First-principles data

## amorphous In-Ga-Zn oxide (In:Ga:Zn = 1:3:6), In atom (neighbours O at 2.09, 2.12, 2.16, 2.24 and 2.27 Å; nearest metal Ga at 2.87 Å; 3.78 Å from the defect) at an O vacancy (charge +1; the missing O was bonded to 2 Ga and 1 Zn; nearest metals Ga at 1.7 Å, Ga at 1.7 Å, Zn at 2.0 Å, Zn at 3.1 Å and Zn at 3.5 Å)
DFT (r2SCAN) results
remark: not checked against measurements; a learned potential made the glass; this method's Ga and In couplings were 30 to 70% too small in two measured radicals; the isotropic part lacks core polarization; this form is never the stable one in HSE06
isotropic part of the ¹¹⁵In hyperfine tensor: 137 MHz
principal value of A(¹¹⁵In) with the smallest magnitude: 134 MHz
¹¹⁵In HFCC (intermediate-magnitude principal component): 134 MHz
¹¹⁵In HFCC (largest-magnitude principal component): 142 MHz

## reaction IrF6(g) + (CH3)2NNH2(g) → Ir(s) + 2 HCN(g) + 6 HF(g)
RPBE//rev-vdW-DF2 results
remark: this method missed its lab check, putting depositions too far uphill
electronic energy of reaction: -3.47 eV
Gibbs reaction energy at 200 °C, all gases at 1 bar each: -8.08 eV
Gibbs reaction energy at 300 °C, all gases at 1 bar each: -8.95 eV
Gibbs reaction energy at 400 °C, all gases at 1 bar each: -9.83 eV